First-principles data

| formula | space group | case | functional | remark | result | measured |
|---|---|---|---|---|---|---|
| MgMn2O8 | No. 164 | 2D sheet, 2 layers | PET-OMat-S+D3(BJ) (machine-learned potential) | - | cleavage energy 0.21 J/m² | - |
| Mo3IrPtAl3 | P3 | - | PBEsol | - | density of states within about 0.4 eV of the Fermi level 0.775 states/eV per atom | - |
| In3BiTe | P21/m | (010) surface, 4.7 Å film | r2SCAN | - | computed band gap 0.00 eV | - |
| C5SiTa4Zr2 | No. 6 | neutral vacancy on the C sublattice (site 1 of 5), 24-atom cell, from the pure elements | optB88-vdW | doubtful: it includes the strain energy of another functional's geometry | formation energy 0.80 eV | - |
| ordered Cd0.8Hg0.2Se0.2Te0.8 | No. 8 | (010) face, 9.1 Å film | PBEsol | - | computed smallest direct gap 1.174 eV | - |
| BaO8S2V | No. 148 | Cr-on-vanadium substitution, 1 in 4 | r2SCAN | - | net spin moment of the cell 13 μB; largest spin moment on one atom 3.399 μB | - |
| zircon-type LuVO4 | I41/amd | Sc substituting for Lu, 1 in 8 | HSE06 | - | computed widest gap near the Fermi level 4.432 eV; computed gap between filled and empty levels 4.432 eV | undoped LuVO4 (I41/amd): band gap = 3.8 eV (single crystal) |
| S2Sn | No. 166 | Ca-on-Sn substitution (site 2 of 2), 1 in 12 | r2SCAN+D3(BJ) | - | lattice constant a 3.677 Å; lattice constant c 53.54 Å; change in volume per atom 0.857 % | - |
| C5Mo2Si2Ti | No. 160 | W-on-Ti substitution, 1 in 4 | BEEF-vdW | doubtful: it includes the strain energy of another functional's geometry | substitution energy 1.12 eV | - |
| Ca2LaY | No. 99 | (110) face, 7.9 Å film | MS-PBEl | - | work function 2.70 eV | - |
| ordered Sn0.75Ge0.25Te | No. 38 | - | HSE06 | doubtful: it includes the strain energy of another functional's geometry | energy of mixing from GeTe and SnTe in the I4/mmm structure 11.17 meV/atom | - |
| GaGe3Ni4Sc2 | No. 115 | Zn-on-Ge substitution (4-fold site), 1 in 12 | r2SCAN+SOC | - | density of states within about 0.4 eV of the Fermi level 0.616 states/eV per atom | - |